formula	symmetry	case	method	spin-up minus spin-down electron count in the atom's Voronoi cell [electrons]
monoclinic HfO₂	P2₁/c, monoclinic	In_Hf–Hᵢ, charge +1, spin 1/2, about C1 symmetry, nucleus: Hf with 7 O at 2.05 to 2.27 Å, 2.11 Å from the atom with the most spin	DD-PBE0 on HSE06 geometries	-0.007